{"compound": "Y6Pt2In", "space_group": "No. 71", "method": "r2SCAN", "states at the Fermi level per eV per atom of its element (Y 4d)": 0.83, "states at the Fermi level per eV per atom of its element (Pt 5d)": 0.099, "states at the Fermi level per eV per atom of its element (In 5s)": 0.024, "states at the Fermi level per eV per atom of its element (In 5p)": 0.25}
{"compound": "Sr2MnGaTe5", "space_group": "No. 36", "method": "r²SCAN+rVV10", "states at the Fermi level per eV per atom of its element (Sr 4d)": 0.032, "states at the Fermi level per eV per atom of its element (Mn 3d)": 0.14, "states at the Fermi level per eV per atom of its element (Ga 4s)": 0.002, "states at the Fermi level per eV per atom of its element (Ga 4p)": 0.014, "states at the Fermi level per eV per atom of its element (Te 5s)": 0.005, "states at the Fermi level per eV per atom of its element (Te 5p)": 0.23}
{"compound": "ZrTi3Zn", "space_group": "No. 2", "method": "r2SCAN", "states at the Fermi level per eV per atom of its element (Zr 4d)": 1.13, "states at the Fermi level per eV per atom of its element (Ti 3d)": 1.11, "states at the Fermi level per eV per atom of its element (Zn 3d)": 0.024}
{"compound": "CaNi6In6", "space_group": "No. 71", "method": "r2SCAN", "states at the Fermi level per eV per atom of its element (Ca 3d)": 0.41, "states at the Fermi level per eV per atom of its element (Ni 3d)": 0.70, "states at the Fermi level per eV per atom of its element (In 5s)": 0.050, "states at the Fermi level per eV per atom of its element (In 5p)": 0.40}
{"compound": "Au4GeBi2", "space_group": "No. 11", "method": "r2SCAN", "states at the Fermi level per eV per atom of its element (Au 5d)": 0.087, "states at the Fermi level per eV per atom of its element (Ge 4s)": 0.056, "states at the Fermi level per eV per atom of its element (Ge 4p)": 0.45, "states at the Fermi level per eV per atom of its element (Bi 6s)": 0.027, "states at the Fermi level per eV per atom of its element (Bi 6p)": 0.57}
{"compound": "Zr4Ni", "space_group": "No. 12", "method": "r2SCAN", "states at the Fermi level per eV per atom of its element (Zr 4d)": 0.98, "states at the Fermi level per eV per atom of its element (Ni 3d)": 0.63}
{"compound": "Na2PdBr5", "space_group": "No. 63", "method": "r²SCAN+rVV10", "states at the Fermi level per eV per atom of its element (Pd 4d)": 0.25, "states at the Fermi level per eV per atom of its element (Br 4p)": 0.080}
{"compound": "Nb2AuSn", "space_group": "P4/mmm", "method": "r2SCAN", "states at the Fermi level per eV per atom of its element (Nb 4d)": 0.67, "states at the Fermi level per eV per atom of its element (Au 5d)": 0.14, "states at the Fermi level per eV per atom of its element (Sn 5s)": 0.030, "states at the Fermi level per eV per atom of its element (Sn 5p)": 0.11}